DFT results

[vdW-DF-cx] C6H16I2N2Pd (#15): calculated electronic band gap = 1.59 eV
[WC] PtFeRuV (#47) (remark: doubtful): calculated electronic band gap = 0.00 eV